Calculated properties

Formula, Symmetry, Method, Remark, Mixing enthalpy with respect to I41/amd ZrSnO4 and I41/amd ZrTiO4 [meV atom⁻¹]
Zr2TiSnO8, "I-4m2, No. 119", r²SCAN, doubtful: it includes the strain energy of another functional's geometry, 7.691